First-principles data

## AsCdInS (No. 160)
HSE06+D3 results
theoretical least direct gap: 1.00 eV
theoretical band gap with spin-orbit coupling: 0.88 eV
density: 5.34 g/cm³
energy above competing phases: 22 meV/atom

## RuZn6 (Fm-3m)
r2SCAN results
spread of the superconducting gap over the Fermi surface in r2SCAN: 86 %
coherence length without defects in r2SCAN: 388 nm
London penetration depth without defects in r2SCAN: 72 nm
product of λ and the phonons' mean square energy in r2SCAN: 138 meV²
logarithmic mean energy of the phonons that couple in r2SCAN: 14.7 meV

## Ga$_{2}$GeSe (No. 115)
HSE06 results
theoretical least direct gap: 0.87 eV

## N$_{2}$OSr$_{3}$Zn (No. 123)
r2SCAN results
lattice thermal conductivity in its best direction at 300 K by the Boltzmann equation in r2SCAN: 5.60 W/(m K)

## NiAs-type IrSn
r2SCAN results
formation energy: -0.25 eV per atom

## Ca$_{6}$PbO$_{8}$ (calcium lead oxide) (No. 225)
r2SCAN results
density: 4.34 g/cm³
energy above competing phases: 25 meV/atom
cohesive energy: 5.33 eV/atom

## Ca$_{3}$GeN$_{3}$ (No. 148)
an optimally tuned hybrid (PBE-based) results
tuned share of exact exchange at short range: 16.4 %
spread of the Wannier function that it's tuned on: 1.99 Å²

## La$_{2}$ZrO$_{5}$ (lanthanum zirconium oxide) (No. 62), elements: metals
r2SCAN results
energy of the cheapest swap of two unlike atoms: 1.91 eV

## CuAuS (Cmme)
HSEsol results
formation energy: -0.15 eV per atom

## α-AgSbS2 (C2/c)
HSE06 results
theoretical least direct gap: 2.16 eV
lab value: band gap 1.7 eV (miargyrite)

## GaOF (Pmn21)
HSE06 results
theoretical band gap: 4.11 eV

## Ga$_{2}$GeMgN$_{4}$ (No. 121)
Boltzmann equation in r2SCAN results
share of the lattice thermal conductivity that is tunnelling between modes at 300 K by the Boltzmann equation in r2SCAN: 0.14 %
ratio of the best direction's lattice thermal conductivity to the worst's at 300 K by the Boltzmann equation in r2SCAN: 1.00
lattice thermal conductivity in its worst direction at 300 K by the Boltzmann equation in r2SCAN: 89.17 W/(m K)
mean width of the phonons, as a share of their frequency, at 300 K by the Boltzmann equation in r2SCAN: 0.41 %
mean lattice thermal conductivity at 300 K by the Boltzmann equation in r2SCAN: 89.29 W/(m K)
mean lattice thermal conductivity in r2SCAN at 300 K in grains of 20 nm: 10.4 W/(m K)

## InSnO$_{3}$ (indium tin oxide) (No. 162)
r2SCAN results
formation energy: -1.59 eV per atom

## double perovskite barium holmium niobate
HSE06 results
remark: 4f levels left out
theoretical least direct gap: 4.49 eV

## BPSi$_{2}$ (No. 17)
r2SCAN results
net magnetic moment: 0.00 μB per atom

## Ba2InTaO6 (Fm-3m)
r2SCAN0, of the electrons alone, at long wavelengths results
birefringence: 0.000
refractive index: 1.990

## BiGa2Se4 (P4/nnc)
AMSET without the carriers' screening of phonons (r2SCAN's bands fitted to HSE06's, with spin-orbit coupling) results
share of polar phonons in the pure crystal's scattering of electrons at 900 K: 95 %
ratio of the best axis's peak power factor with electrons at 900 K by AMSET to the worst axis's at that doping: 1.1
peak power factor with electrons at 900 K by AMSET along the best axis: 1.1 μW/(cm K²)
conductivity with 10¹⁹ electrons per cm³ at 900 K by AMSET: 1 S/cm
mobility with 10¹⁹ electrons per cm³ at 900 K by AMSET: 1 cm²/(V s)

## Ba4SnS5 (I4)
r2SCAN+rVV10 results
volume: 31.3 Å³ per atom

## RbY3S4 (R-3m)
r2SCAN results
density: 4.15 g/cm³
energy above competing phases: 9 meV/atom
cohesive energy: 5.32 eV/atom
states at Fermi level: 0.33 per eV per atom

## BaPd$_{2}$In$_{3}$ intermetallic (No. 63)
isotropic Eliashberg theory in r2SCAN results
superconducting temperature by isotropic Eliashberg theory: 0.7 K

## Ca$_{5}$Al$_{2}$Sb$_{6}$ (calcium aluminum antimonide) (No. 55)
r2SCAN results
density: 4.29 g/cm³
energy above competing phases: -18 meV/atom
cohesive energy: 3.48 eV/atom
lab value: density 4.26 g/cm³ (Ca5Ga2As6 type, single crystal, directly measured density, not X-ray)

## rutile VO2 (P42/mnm), no spin
r2SCAN results
formation energy: -2.55 eV per atom
lab value: VO2 (tetragonal, P42/mnm): formation enthalpy -713 kJ/mol

## La$_{4}$SSb$_{3}$ (No. 166), start: r²SCAN
G0W0 from r2SCAN results
lifetime of electrons at 2 eV by G0W0: 8.6 fs
inelastic mean free path of electrons at 2 eV by G0W0: 0.4 nm
lifetime of holes at 2 eV by G0W0: 9.2 fs
inelastic mean free path of holes at 2 eV by G0W0: 1.49 nm
inelastic mean free path of electrons at 5 eV by G0W0: 0.5 nm

## BSe$_{3}$Tl (No. 9)
an optimally tuned hybrid with spin-orbit coupling results
theoretical band gap: 1.73 eV